Calculated properties

Crystal & Symmetry & System & Theory & γ_(110) (most stable termination, Tc-rich limit) [J/m²] \\
\hline
C14 Laves phase ScTc2 & P6_3/mmc & face: (1 1 0), rich: Tc & r2SCAN meta-GGA & 2.05 \\